Crystal & Case & Theory & Remark & Thermochemical threshold energy at 0 K [eV] \\
\hline
gas-phase dissociative electron attachment e⁻ + HfCl3(OtBu) → HfCl2(OtBu)⁻ + Cl & - & B2GP-PLYP-D3(BJ)//ωB97X-D3(BJ) & not checked against measurements & 4.42 \\
the gas-phase dissociative electron attachment e⁻ + GaMe2(NHMe) → GaMe2⁻ + NHMe & - & ωB97M-V//ωB97X-D3(BJ) & not checked against measurements & 2.68 \\
electron-induced dipolar dissociation of gaseous C2H5Cl into CH2Cl⁺ and CH3⁻ & parent molecule: chloroethane & PBE0-D3(BJ)//ωB97X-D3(BJ) & not checked against measurements & 12.60 \\
the gas-phase dissociative electron attachment e⁻ + Mg(NEt2)(OH) → Mg(OH)⁻ + NEt2 & - & B2GP-PLYP-D3(BJ)//ωB97X-D3(BJ) & not checked against measurements & 1.95 \\
formation of the SOBr2⁺/O⁻ ion pair in electron collisions with free SO2Br2 molecules & - & PBE0-D3(BJ)//ωB97X-D3(BJ) & not checked against measurements & 12.68 \\
gas-phase ion-pair formation e⁻ + ZrCl4(SMe2) → ZrCl3(SMe2)⁺ + Cl⁻ + e⁻ & - & PBE0-D3(BJ)//ωB97X-D3(BJ) & not checked against measurements & 7.25 \\
the gas-phase ion-pair formation e⁻ + VI4 → VI3⁺ + I⁻ + e⁻ & - & B2GP-PLYP-D3(BJ)//ωB97X-D3(BJ) & not checked against measurements; spin-contaminated & 7.45 \\
the gas-phase dissociative electron attachment e⁻ + In(CF3) → In⁻ + CF3 & - & r2SCAN-D4//ωB97X-D3(BJ) & not checked against measurements; an atom's spin-orbit lowering may be too small & 1.80 \\
dissociative electron attachment to gas-phase FeH2(CO)4 yielding FeH(CO)4⁻ + H & - & PBE0-D3(BJ)//ωB97X-D3(BJ) & not checked against measurements; the double hybrid and the other functionals disagree & 0.15 \\
gas-phase dissociative ionization e⁻ + GaH2Ph → GaH2⁺ + Ph + 2 e⁻ & - & PBE0-D3(BJ)//ωB97X-D3(BJ) & not checked against measurements & 10.64 \\
the gas-phase dissociative ionization e⁻ + WO2F → WO2 + F⁺ + 2 e⁻ & - & PBE0-D3(BJ)//ωB97X-D3(BJ) & not checked against measurements & 23.62 \\
SiCl(NH2)⁺ + NH2 + 2e⁻ channel in electron ionization of gas-phase SiCl(NH2)2 & - & ωB97M-V//ωB97X-D3(BJ) & not checked against measurements & 11.38 \\